LaYCu2 (space group P4/mmm), neutral La vacancy, 32-atom cell by WC → density of states N(E) averaged over approximately E_F ± 0.4 eV 0.843 states/eV per atom
monoclinic GaAlPSb (space group Pm), substitutional Se impurity at the Sb site (Se_{Sb}) (site 2 of 2), 1 in 8 by r2SCAN → cell parameter a 5.736 Å, unit cell dimension b 4.120 Å, c-axis lattice parameter 8.184 Å, doped-site bond distance d_avg, averaged over the 4 nearest neighbours 2.590 Å, volume change per atom -0.945 %
tetragonal Rb2CuAuCl2Br4 (space group I4/mmm) by PBEsol → formation energy per atom -1.07 eV atom⁻¹
monoclinic Sr5Ga9 (space group C2/m), neutral Sr vacancy defect (Vac_{Sr}) (18-fold site), 42-atom cell, Sr-rich by r²SCAN+rVV10 → E_form 1.49 eV